Formula, Space group, Case, Method, Result
aluminum nitride (AlN), -, "V_N-Be_Al complex, charge +1, spin 1/2, about Cs symmetry, nucleus: N with 4 Al at 1.85 to 1.91 Å, 1.85 Å from the atom with the most spin, mean of 2 alike", DD-PBE0 on HSE06 geometries, a_iso(¹⁴N) 5.64 MHz; nitrogen-14 anisotropic hyperfine parameter (A∥ − a)/2 1.47 MHz; e²Qq/h (¹⁴N) 0.49 MHz; Voronoi atomic spin population ρ 0.027 electrons
BN, F-43m, "C on N's site next to C on N's site, charge -1, spin 1/2, about C2v symmetry, nucleus: N with 4 B at 1.56 to 1.59 Å, 2.58 Å from the atom with the most spin, mean of 2 alike", PBEsol on HSE06 geometries, a_iso(¹⁴N) 5.73 MHz; nitrogen-14 anisotropic hyperfine parameter (A∥ − a)/2 2.15 MHz; e²Qq/h (¹⁴N) 0.21 MHz; Voronoi atomic spin population ρ 0.035 electrons
wurtzite GaN, P63mc, "Ca on Ga's site next to In on Ga's site, charge +1, spin 1, about Cs symmetry, nucleus: N with 3 Ga at 1.96 to 1.99 Å and 1 Ca at 2.26 Å, with the most spin, mean of 2 alike", DFT-HSE06, a_iso(¹⁴N) 13.7 MHz; nitrogen-14 anisotropic hyperfine parameter (A∥ − a)/2 17.7 MHz; e²Qq/h (¹⁴N) 3.93 MHz; quadrupole asymmetry parameter 0.03; Voronoi atomic spin population ρ 0.749 electrons; site-projected net spin of s character (PAW sphere) 0.019 electrons